According to r²SCAN, AcBrS (space group P4/nmm, #129) (under uniaxial strain of +1.2% in the [001] direction) (remark: without LO-TO splitting) has a top optical phonon of 251 cm⁻¹.

According to r²SCAN, MnNiSi4 (space group P4/mmm, #123) has a computed band gap of 0.00 eV.